With r²SCAN, we obtain for a Ga atom (bonded to 4 O; 3.67 Å from the defect) at interstitial H (charge -1; as H on metal; nearest metals Zn at 1.6 Å, Zn at 1.7 Å, In at 3.2 Å, In at 3.4 Å and Zn at 3.4 Å) in amorphous InGaZnO4 with a low mass density of 5.53 g cm⁻³ (remark: such values missed their lab check; a learned potential made the glass; usually not the lowest form at this charge) a ⁷¹Ga quadrupolar coupling constant C_Q of -23.1 MHz and an asymmetry parameter of the nuclear quadrupole interaction of 0.53.